* AgCu5 intermetallic in Cmmm, (010) slab, 10.9 Å thick layer: DFT-HSE06 (remark: doubtful: it includes the strain energy of another functional's geometry) surface energy per unit area 1.40 J/m^2
* La2AsSe in P4/mmm, (110) surface, 6.1 Å film: DFT-PBEsol surface energy per unit area 0.66 J/m^2
* CdZn3STe3 in Pmm2, neutral Te vacancy (next to 2 Cd and 2 Zn), 32-atom cell, from the pure elements: MS-B86bl (remark: doubtful: it includes the strain energy of another functional's geometry) ΔEf 1.78 eV
* Al3As2Ga2N3 in C2: r2SCAN+D3(BJ) (remark: doubtful: it includes the strain energy of another functional's geometry) Ga5N3As2–Al5N3As2 mixing energy (C2 endmembers as reference) 33.84 meV atom⁻¹
* RhCo2Ni in I4/mmm, (100) surface, 5.4 Å film: DFT-r2SCAN average DOS within approximately ±0.2 eV of the Fermi level 0.928 states/eV per atom, spin polarization P close to the Fermi level -75.11 %, largest single-site spin moment (m_max) 2.169 Bohr magnetons
* BiC2GaSc4 in P-6m2: PET-OMat-S (machine-learned potential) K0 87 GPa
* Cd6S2Se3Te in P31m: DFT-PBEsol elastic stiffness coefficient c13 38.04 GPa, elastic stiffness coefficient c33 84.28 GPa, elastic stiffness coefficient c44 13.25 GPa, ν_VRH 0.367, polycrystalline longitudinal sound velocity 3.653 km/s, polycrystalline transverse sound velocity 1.676 km/s
* VPt3 intermetallic in Pm-3m, lutetium at the vanadium position (Lu(V)), sublattice concentration 1/8: MACE-MPA-0 (machine-learned potential) substitutional energy -2.38 eV
* KLi2Sb, (010) film, about 14 Å thick (on the ordered crystal's own axes), with Ag for the outermost Li: TM EA 2.67 eV
* Ga6AlAs5Sb2 in P1, Te substituting for Sb (next to 3 Al and 1 Ga), 1 in 6: MS-PBEl (remark: doubtful: it includes the strain energy of another functional's geometry) substitutional energy -0.06 eV
* wurtzite GaAs in P63mc, Mo substituting for Ga, 1 in 18: DD-r2SCANH (remark: doubtful: the run may have ended in a false, metastable or unconverged electronic or spin state) calculated HOMO-LUMO energy gap ΔEHL 0.000 eV
* RaPo3 in P4/mbm, (100) surface, 12.3 Å film: DFT-HSE06 calculated energy band gap 1.16 eV
* AgCoCl3 in Cmc21: HISS (remark: not the ground state) calculated energy band gap 4.38 eV
* Ge6Mo3Si2Ta in Pm, neutral molybdenum vacancy (VMo) (next to 7 Ge and 2 Si), 24-atom simulation cell: HISS average DOS within approximately ±0.4 eV of the Fermi level 0.217 states/eV per atom
* TiRhCo4 intermetallic in F-43m, neutral rhodium on the titanium site (RhTi), 24-atom simulation cell: AM05 average DOS within approximately ±0.4 eV of the Fermi level 1.302 states/eV per atom, spin polarization P close to the Fermi level -54.07 %, net magnetic moment of the simulation cell (spin only) 26.97 Bohr magnetons, largest single-site spin moment (m_max) 1.601 Bohr magnetons
* titanium gallium aluminum germanide Ti4Ga2AlGe5 in C2, zirconium at the titanium position (ZrTi) (12-fold site), sublattice concentration 1/16: DFT-r2SCAN average DOS within approximately ±0.4 eV of the Fermi level 0.419 states/eV per atom